At the HSE06 hybrid DFT level, nitrogen vacancy near the Al2O3/Al0.25Ga0.75N(0001) interface (1.5 Å into the Al0.25Ga0.75N from interface 1, the Ga face, (0001), of Al0.25Ga0.75N against Al2O3, total charge +2, reaction: H in the N vacancy → the vacancy + H on a nearby anion) (remark: one path at one site in one model; not checked against measurements) shows a forward activation energy of 1.80 eV.
At the HISS level, an As dangling bond (backed by two Ga and one As) near the interface of Al2O3 on As-terminated GaAs(001) (1.2 Å into the GaAs from interface 1, the upper As-terminated (001) face of GaAs against Al2O3, total charge +1, reaction: As-H + H in a bond of the channel → bare As + H2) (remark: one path at one site in one model; a route with other bond changes is lower; the bonds that change differ from those named; an end point may not be fully relaxed; not checked against measurements) shows a forward activation energy of 2.42 eV and a reverse reaction barrier of 0.72 eV.
At the HSE06 hybrid DFT level, a dangling bond on an As atom bonded to three Ga, near the HfO2–GaAs(110) interface (1.2 Å into the GaAs from interface 2, the lower (110) face of GaAs against HfO2, total charge +1, reaction: As-H + H in a bond of the channel → bare As + H2) (remark: one path at one site in one model; the bonds that change differ from those named; the H2 is bound to the site; a doubtful saddle; no saddle lies above both ends; a lower spin state wasn't relaxed; not checked against measurements) shows a forward activation energy of 1.98 eV.
According to RPBE, an O vacancy near the interface of amorphous Al2O3 on amorphous InGa3Zn2O8 (4.9 Å into the amorphous InGa3Zn2O8 from interface 1, total charge 0, reaction: the O vacancy + H2 → 2 H on its cations) (remark: one path at one site in one model; not checked against measurements) has a forward activation energy of 1.00 eV, a reverse reaction barrier of 1.06 eV and a ΔE = E_final − E_initial of -0.06 eV.
According to r2SCAN+rVV10, an N dangling bond (backed by three Ga) near the interface of HfO2 on GaN(0001) (1.1 Å into the GaN from interface 2, the N face, (000-1), of GaN against HfO2, total charge 0, reaction: N• + H2 → N-H + H) (remark: one path at one site in one model; the start is hardly a minimum; the released atom ends up bonded, not free; not checked against measurements) has a forward activation energy of 0.01 eV and a ΔE = E_final − E_initial of -0.94 eV.
According to r2SCAN meta-GGA, normal O site near the interface of an amorphous SiO2 film on amorphous InGaZnO4 (1.5 Å into the amorphous SiO2 from interface 2, total charge +1, reaction: among the atoms of O-H, a step that breaks Ga-O, Zn-O, Zn-O and O-H and forms Ga-O and O-H) (remark: one path at one site in one model; a more direct path may be much lower; an end point may not be fully relaxed; more than one step, with one saddle converged; not checked against measurements) has a forward activation energy of 1.09 eV and a reverse reaction barrier of 0.97 eV.
According to RPBE, a carbon dangling bond back-bonded to three silicon atoms near the interface of SiO2 on the polar basal faces of 4H-SiC (model #4) (0.8 Å into the 4H-SiC from interface 2, the C face, (000-1), of 4H-SiC against SiO2, total charge 0, reaction: C• + H2 → C-H + H) (remark: one path at one site in one model; the reactants have a lower arrangement; the same calculation in HSE06 missed its lab check) has a forward activation energy of 0.05 eV.
According to r2SCAN meta-GGA, a regular Ga-O bond near the interface of Al2O3 on GaN(0001) (0.1 Å into the amorphous Al2O3 from interface 1, the Ga face, (0001), of GaN against Al2O3, total charge 0, reaction: Ga-O + H2 → Ga-H + H-O) (remark: one path at one site in one model; not checked against measurements) has a forward activation energy of 0.87 eV, a reverse reaction barrier of 0.24 eV and a ΔE = E_final − E_initial of 0.63 eV.
At the r2SCAN meta-GGA level, a Si dangling bond (backed by one Ge, one O and one Si) near the interface of HfO2/SiO2 on Si0.75Ge0.25(001) strained to Si (0.6 Å into the Si0.75Ge0.25 from interface 1, the upper (001) face of Si0.75Ge0.25 against SiO2, total charge 0, reaction: Si-H + H2O → Si-OH + H2) (remark: one path at one site in one model; not checked against measurements) shows a forward activation energy of 3.35 eV.
At the r2SCAN meta-GGA level, a Si dangling bond (backed by two Si and one O) near the interface of Al-doped HfO2/SiO2 on Si(001) (0.5 Å into the Si from interface 1, the upper (001) face of Si against SiO2, total charge 0, reaction: Si• + H2 → Si-H + H) (remark: one path at one site in one model; the same calculation in HSE06 missed its lab check) shows a forward activation energy of 0.89 eV.
At the RPBE level, a Si dangling bond (backed by three Si, a centre of the Pb family) near the interface of Si(001)/Si2N2O interface (0.8 Å into the Si from interface 1, total charge 0, reaction: Si-H + H2O → Si-OH + H2) (remark: one path at one site in one model; the bonds that change differ from those named; not checked against measurements) shows a forward activation energy of 1.93 eV, a reverse reaction barrier of 2.14 eV and a ΔE = E_final − E_initial of -0.22 eV.
At the HISS level, ordinary In–O bond in the vicinity of the interface of amorphous HfO2 on amorphous In2O3 (1.1 Å into the amorphous In2O3 from interface 2, total charge 0, reaction: In-O + H2 → In-H + H-O) (remark: one path at one site in one model; an end point may not be fully relaxed; not checked against measurements) shows a forward activation energy of 0.21 eV, a reverse reaction barrier of 0.73 eV and a ΔE = E_final − E_initial of -0.51 eV.
According to r2SCAN meta-GGA, a regular Ga-O bond near the interface of amorphous Al2O3 on amorphous InGaZnO4 (2.3 Å into the amorphous InGaZnO4 from interface 1, total charge 0, reaction: among the atoms of Ga-O + HF, a step that breaks Ga-O and O-H and forms O-H) (remark: one path at one site in one model; a more direct path may be much lower; not checked against measurements) has a forward activation energy of 0.46 eV and a reverse reaction barrier of 0.62 eV.
According to HISS, a regular Si-Si bond site in the near-interface region of Si(001) with a nitrided SiO2 dielectric (1.2 Å into the Si from interface 1, total charge 0, reaction: Si-Si + H2S → Si-SH + H-Si) (remark: one path at one site in one model; not checked against measurements) has a forward activation energy of 2.16 eV, a reverse reaction barrier of 1.15 eV and a ΔE = E_final − E_initial of 1.01 eV.
At the r2SCAN meta-GGA level, a threefold-coordinated Ga with a dangling bond, bonded to two As and one O, near the interface of Al2O3 on the cation-terminated In0.5Ga0.5As(001) surface (0.5 Å into the In0.5Ga0.5As from interface 1, the upper cation-terminated (001) face of In0.5Ga0.5As against Al2O3, total charge 0, reaction: Ga• + H2O → Ga-OH + H) (remark: one path at one site in one model; the released atom ends up bonded, not free; the reactants have a lower arrangement; not checked against measurements) shows a forward activation energy of 0.93 eV.
At the r2SCAN+rVV10 level, an N(Si)2 dangling-bond defect near the Si(001)/Si3N4 interface (0.1 Å into the amorphous Si3N4 from interface 1, total charge 0, reaction: N• + H2 → N-H + H) (remark: one path at one site in one model; the released atom ends up bonded, not free; a carrier stays in the bands, so the reacting atoms have another charge; not checked against measurements) shows a forward activation energy of 0.56 eV, a reverse reaction barrier of 1.33 eV and a ΔE = E_final − E_initial of -0.77 eV.